Simulation summary

Te substituting for P in Pd3P (space group Pnma) (1 in 8) was studied in DFT-r2SCAN, where its electronic DOS in a window of about ±0.4 eV centered on the Fermi energy equals 0.360 states/eV per atom.

A neutral C vacancy in TiCrCN (space group R3m) (28-atom cell) was studied in DFT-PBE (remark: not the ground state), where its electronic DOS in a window of about ±0.4 eV centered on the Fermi energy equals 0.582 states/eV per atom, its spin polarization around the Fermi energy equals 34.48 %, its net spin magnetic moment per cell equals 12.63 μB and its largest atomic spin magnetic moment equals 1.875 μB.